Task: estimate the PBEsol result for MnFe2In3 in P4/mmm.
Answer: density of electronic states g(E) within roughly 0.4 eV on either side of the Fermi level 1.053 states/eV per atom, spin polarisation of the electronic states near the Fermi level -58.31 %, maximum zone-centre vibrational frequency of the computational cell 224.4 cm⁻¹ and maximum local spin moment 3.116 μ_B

Q: What does PET-MAD-S 1.6 (machine-learned potential) give for PbBaSe$_2$ in R-3m?
A: The atomic volume is 32.9 Å³ per atom.

Q: What does r2SCAN+D4+SOC give for Ba2Ca2BiTe2Br in I4/mmm?
A: The atomic volume is 38.4 Å³ per atom.

Task: estimate the PBEsol result for V$_2$RbCsN$_4$ in F-43m.
Answer: Debye temperature from elastic constants 390.6 K

Task: estimate the HISS+SOC result for TaLuBa$_2$O$_6$ in Fm-3m.
Answer: calculated direct band gap 5.823 eV

Task: estimate the HISS result for Cd$_4$MgSe$_5$ in R3m (+2.4% biaxial strain in the (0001) plane).
Answer: calculated direct band gap 2.017 eV, E(ε) − E(0) 9.278 meV atom⁻¹ and mean in-plane stress (negative in compression) 2.171 GPa

Q: What does PBEsol give for AlZnNO in Pca2$_1$?
A: The calculated direct band gap is 2.216 eV.

Q: What does LDA give for AlCu$_4$ in C2/m?
A: The atomic volume is 11.3 Å³ per atom.